Computed values

compound	symmetry	system	theory	remark	result
B₄AlP₃Sb₂	#44	-	PET-MAD-S 1.6 (machine-learned potential)	-	volume 15.6 Å³/atom
NbCr4Al3	P4/mmm	-	DFT-r2SCAN	-	N(E) within ~0.2 eV of E_F 0.364 states/eV per atom; spin polarisation in the vicinity of the Fermi level -57.44 %; VRH shear modulus G 96.14 GPa; Young's modulus E in the Hill approximation 232.4 GPa; C11 226.5 GPa; C12 88.21 GPa
Ba₂Cu₂AsSbF₂	#99	-	DFT-r2SCAN	-	lattice parameter a 4.326 Å; unit-cell parameter c 9.262 Å; density 6.096 g/cc; mean nearest-neighbour distance 2.564 Å; distance from fluorine to the closest atom in its first coordination shell 2.629 Å; d_max from F to its first coordination shell 2.661 Å
WMnFeGa	P-42m	-	MACE-MPA-0 (machine-learned potential)	-	E_form -0.05 eV atom⁻¹
CdTl₄P₄Se	#160	+3.6% strain along [1-100], no Poisson relaxation	DFT-PBEsol	-	E(ε) − E(0) 9.316 meV per atom; uniaxial stress (+ tensile, − compressive) 3.004 GPa
Ba₂CaTcO₆	#87	-	SCAN+rVV10	-	E_form -2.79 eV atom⁻¹
TaVPt₂Se₈	#2	-	PBEsol+SOC	-	total magnetic moment per atom 0.15 μ_B/atom
FeHgO	C2/m	spins alternating (010) planes	DFT-r2SCAN	-	calculated band-gap energy 0.00 eV
TiPt₃Au₂	#65	-	EAM (force field)	-	wavenumber of the lowest-lying optical phonon at the Brillouin zone centre (negative if imaginary) 60.99 cm^-1
Mg₃ZnSe₃Te	#6	-	DFT-r2SCAN	-	volume 27.0 Å³/atom
Y2S2Te	I4/mmm	-	WC	doubtful: it includes the strain energy of another functional's geometry	E_form -1.77 eV atom⁻¹
Mo₂Nb₂CN	#156	-	DFT-r2SCAN	-	density 8.489 g/cc; mean nearest-neighbour distance 2.139 Å; lattice parameter a 3.103 Å; unit-cell parameter c 9.469 Å; mean Mo-site bond distance (CN = 3) 2.130 Å
TaFeAs	#189	-	DFT-PBEsol	-	E_form -0.41 eV atom⁻¹
Ba₂MgSeO₆	#225	under biaxial strain of -1.2% in the (001) plane	DFT-PBEsol	-	threshold energy for strong absorption (10 per micrometer) 5.621 eV; reflectance (589 nm) 14.76 %; refractive index at 589 nm 2.227; 589 nm extinction coefficient 0.196; refractive index at 193 nm 2.487; 193 nm extinction coefficient 0.469
C₃I₃Sb₃	#167	pressure: 3 GPa	r2SCAN+rVV10	-	calculated E_g (direct) 1.061 eV
NbPdSi	#62	under biaxial strain of +2.4% in the (010) plane	DFT-r2SCAN	-	d_max from Pd to its first coordination shell 2.529 Å; strain along the (010) plane normal -2.965 %